| crystal | space group | system | theory | remark | result |
|---|---|---|---|---|---|
| LaOH | R-3m | (11-20) slab, 10.0 Å slab | HSE06 | - | E_surf 0.84 J/m2 |
| YInO3 (yttrium indium oxide) | P63cm | point defect Si_In, 1 of 6 replaced | MACE-MPA-0 (machine-learned potential) | - | substitution energy -2.28 eV |
| intermetallic Sr2Rh4ZnSn3 | P-4m2 | point defect Al_Sn (5-fold site), dopant: Al, 16.7% | GGA-PBEsol | - | electronic density of states near the Fermi level (within about 0.4 eV) 0.450 states/eV per atom |
| InAl2P2As | I-4m2 | - | GGA-PBEsol | without LO-TO splitting | highest optical phonon frequency at Γ 419 cm^-1 |
| Pt3In2Sb (platinum indium antimonide) | Cmcm | (010) slab, 7.1 Å slab | r²SCAN | - | E_surf 0.91 J/m2 |
| intermetallic Ca4Ag3Bi8 | P-4m2 | point defect V_Ca^0 (11-fold site), 30-atom cell, chemical potentials of the pure elements | PET-OMAD-S (machine-learned potential) | - | E_f 2.61 eV |
| La3Ti2N6 (lanthanum titanium nitride) | I4/mmm | (101) slab, 7.7 Å slab | LDA | - | work function Φ 4.28 eV |
| intermetallic Co4Pd3Pt2Ni4 | Cm | - | EAM (force field) | - | isotropic shear modulus μ (Hill approximation) 53.24 GPa; Young's modulus E in the Hill approximation 145.9 GPa; max. Γ phonon freq. (computed cell) 257.3 cm^-1; ΔE_mix vs. I4/m Co4Pt5Ni4 and I4/m Co4Pd5Ni4 19.05 meV atom⁻¹; isotropic Poisson ratio (VRH) 0.370; aggregate compressional wave velocity V_P 4.639 km s⁻¹ |
| intermetallic MgRhGa | P31m | - | mBEEF | - | electronic density of states near the Fermi level (within about 0.4 eV) 0.368 states/eV per atom |
| GeSe | P3m1 | - | rev-vdW-DF2 | - | electronic density of states near the Fermi level (within about 0.4 eV) 0.103 states/eV per atom |
| Cd2Zn3O5 | R-3m | Hg substituting for Cd, 1 in 8 | r2SCAN+D4 | - | substitution energy 2.19 eV |
| BaPbFeNbO6 | F-43m | - | PBEsol+SOC | doubtful: it includes the strain energy of another functional's geometry | ΔE_mix vs. Fm-3m Ba2FeNbO6 and Fm-3m Pb2FeNbO6 -0.401 meV atom⁻¹ |
| CdHg3STe3 | Pmm2 | - | HSE06 | - | calculated HOMO-LUMO gap 0.159 eV |
| intermetallic MgSc4Al5 | P4/mmm | (101) slab, 6.2 Å slab | PET-OMAD-S (machine-learned potential) | - | E_surf 1.41 J/m2 |
| Sn2Pt2S7Te | Cm | neutral S vacancy (site 5 of 5), 24-atom cell | HSE06 | - | calculated max. energy gap near E_F 0.565 eV; calculated HOMO-LUMO gap 0.565 eV |
| intermetallic RuPt2NiAl4 | I4/mmm | point defect Co_Ni, 1 of 4 replaced | r²SCAN | - | substitution energy 0.33 eV |
| MgZrTa2O8 (magnesium zirconium tantalum oxide) | P2 | point defect F_O (site 2 of 4), 1 of 16 replaced | N12 | - | total magnetization of the cell 1 Bohr magnetons; largest on-site spin moment 0.402 Bohr magnetons |
| Pb2TiSnO6 (lead titanium tin oxide) | R3 | - | revPBE0 | - | calculated max. energy gap near E_F 4.404 eV; calculated HOMO-LUMO gap 4.404 eV |
| intermetallic Fe6AlSn | P4/mmm | point defect V_Fe^0 (next to 8 Fe), 32-atom cell, chemical potentials of the pure elements | GGA-PBEsol | - | E_f 2.15 eV |
| V2AlC (vanadium aluminum carbide) | - | (11-20) surface slab, slab thickness of about 7 Å, surface indexed in the ordered cell | GGA-PBEsol | - | cell parameter a 4.981 Å; cell length b 6.740 Å; mean distance to the closest neighbouring atom 2.112 Å; separation of the outermost nuclei along the surface normal 5.843 Å |
| Bi2Sb2As3P | Cm | - | vdW-DF2 | doubtful: it includes the strain energy of another functional's geometry | formation energy per atom 0.13 eV per atom |
| intermetallic Ag3GaAl2 | Pmmn | - | r²SCAN | - | electronic density of states near the Fermi level (within about 0.4 eV) 0.229 states/eV per atom |
| SrLa2SnO6 (strontium lanthanum tin oxide) | P21/c | - | GGA-PBEsol | - | bulk modulus B_0 97 GPa |
| HfTiN2 (hafnium titanium nitride) | R-3m | (11-20) slab, 4.6 Å slab | HSE06 | doubtful: it includes the strain energy of another functional's geometry | E_surf 3.03 J/m2 |